Computed values

a single Sb adatom on monolayer 1T-HfS2 was studied in r2SCAN+rVV10 (remark: may depend on the cell and k-mesh), where its distance to the nearest S atom (at the easiest hop's saddle) equals 2.43 Å, its height above the clean surface's outermost atom (at the easiest hop's saddle) equals 2.14 Å, its Bader charge (at the easiest hop's saddle) equals 0.49 e and its magnitude of its Hirshfeld spin moment (at the easiest hop's saddle) equals 1.38 μB.
Within ωB97M-V//ωB97X-D3(BJ), the gas-phase dissociative ionization e⁻ + P(NEt2)2(OH) → P(NEt2)(OH)⁺ + NEt2 + 2 e⁻ (remark: not checked against measurements) is found to have a thermochemical threshold energy at 0 K of 8.76 eV.
rupture of the Si–O linkage of SiF3-OSi(OH)3 (a molecular model of SiO2) in water on attack by HO2⁻ (whose O–O linkage stays intact) (3 further explicit waters, etchant at 1 mol/L, associative path) was studied in PBE0-D3(BJ)/SMD//B3LYP-D4 (remark: this method missed its lab check; the change with temperature is unreliable), where its log10 of the Eyring rate per bond in s⁻¹ (80 °C, 1 mol/L of etchant) equals 5.4.
TiH2I2 + BH3 → TiH3I + BH2I (gas-phase ligand exchange) was studied in CCSD(T)//ωB97X-D3(BJ) (remark: not checked against measurements), where its reaction enthalpy at 298 K equals 134.1 kJ/mol.
Within r²SCAN, a pair made of Y on the Hf site and Sc on the Hf site in monoclinic hafnium oxide (space group P21/c, no. 14) (charge 0, atom: O with 1 O at 1.49 Å, 1 Sc at 2.11 Å and 1 Hf at 2.21 Å, 2.1 Å from the defect) is found to have a Bader charge of O (ground state) of -0.71 e and a change in the Bader charge of O (from the perfect crystal) of 0.58 e.
Within r2SCAN+rVV10//rev-vdW-DF2, CH3CHOH(ads) → CH3CHO(ads) + H(ads) on the Pt(111) surface (remark: the same calculation in rev-vdW-DF2 missed its lab check) is found to have an activation barrier from the adsorbed reactant of 0.80 eV.
HfO2 (polar orthorhombic Pca2₁) doped with Gd on 12.5% of the cation sublattice and charge-balanced by vacancies on 3.12% of O sites ((111) film at +2% biaxial strain, one quasi-random Hf28Gd4O62 cell, uniform polarization reversal with oxygen crossing the cation planes, through Pbcm) was studied in r²SCAN (remark: not checked against measurements), where its switching barrier equals 193.1 meV per formula unit, its energy of the reversed state relative to the start, with the dopants left in place equals 26.9 meV per formula unit and its spontaneous polarization (half the charge switched along c) equals 75.4 μC/cm².
Within ωB97X-D3(BJ), an intermediate of the gas-phase silylation Ir(acac)(cod) + SiHCl3 → Ir(SiCl3)(cod) + Hacac (singlet, whose only reacting bonds are the old Ir-O and the new Ir-Si; Hacac: acetylacetone (enol), acac: acetylacetonate, cod: 1,5-cyclooctadiene) is found to have an entropy at 298 K and 1 bar relative to the separated reactants of -183.1 J/(mol K), a Ir-H distance (additional bond between the two reactants) of 1.57 Å, a Ir-H Mayer bond order (additional bond between the two reactants) of 0.85 and a total Hirshfeld charge on the first reactant's atoms of 0.23 e.